Computed values

According to PW91, a two-dimensional structure of CrNbSe$_{4}$ (-1.2% biaxial strain in its plane) (remark: doubtful: the cell's symmetry or starting geometry may have kept it from a lower structure) has a work function of 5.22 eV.

According to PBE, a sheet of HfSnSe4 has a work function of 5.87 eV.

At the PW91 level, a two-dimensional structure of carbon (C) (+0.5% uniaxial strain in its plane, at right angles to a shortest lattice vector) shows a work function of 4.50 eV.

At the r²SCAN level, a sheet of Sn2S3Se (on the lattice of W2S3Se) (remark: doubtful) shows a work function of 5.48 eV.